compound	symmetry	functional	result
Zn12Ag3Ti	P4/mmm	r²SCAN	absorption cross section per unit volume of a small sphere in water from 400 to 700 nm 11 μm²/μm³; absorption cross section per unit volume of a small sphere in water from 700 to 1350 nm 2.8 μm²/μm³
CuFr2F6	I4/mmm	r²SCAN	m*_DOS (electrons) 5.2 m_0; CB effective density of states at 300 K 2.9e+20 cm^-3; exchange splitting between the conduction band minima of the two spin channels 0.53 eV; hole mass 42 m_0; mh* (DOS) 16 m_0; NV (300 K) 1.6e+21 cm^-3
C10H10N2O4	P21/c	r2SCAN+rVV10	average Bader volume per C atom 8.1 Å^3; average Bader volume per H atom 6.8 Å^3; average Bader volume per O atom 14.8 Å^3; average Bader volume per N atom 21.3 Å^3
InPbNa2Br5	Cmc21	r2SCAN+rVV10	number of electrons in occupied 4p states per Br atom 5.5; barycentre of the filled part of the Br 4p band referenced to the valence band edge Ev -1.98 eV
Cs2S2O7	C2/c	r²SCAN	average Bader volume per Cs atom 37.0 Å^3; average Bader volume per S atom 4.0 Å^3; average Bader volume per O atom 18.4 Å^3
RhNiNb6	Pm-3	r²SCAN	absorption cross section per unit volume of a small sphere in water from 400 to 700 nm 8.8 μm²/μm³; absorption cross section per unit volume of a small sphere in water from 700 to 1350 nm 2.6 μm²/μm³
Ho2CeK2S6	C2/m	r2SCAN+rVV10	number of electrons in occupied 3p states per K atom 6.0; barycentre of the filled part of the K 3p band referenced to the valence band edge Ev -12.50 eV; number of electrons in occupied 5d states per Ce atom 2.1; number of electrons in occupied 4f states per Ce atom 1.0; barycentre of the filled part of the Ce 4f band referenced to the valence band edge Ev -0.50 eV; number of electrons in occupied 5d states per Ho atom 1.8
HoMn2	Fd-3m	r²SCAN	unscreened plasma frequency 1.29 eV; rms Fermi velocity ⟨v_F²⟩^(1/2) 1.54 ×10⁵ m/s; ρ0 × λ 48.7 ×10⁻¹⁶ Ω m²